We ran r2SCAN with semicore states on a Zn atom (bonded to 5 O at 1.92 to 2.34 Å) in non-crystalline InGaZnO₄ (quenched, defect-free, sample ID 1) (remark: such values missed their lab check; a learned potential made the glass) and found that its ⁶⁷Zn C_Q is 18.9 MHz.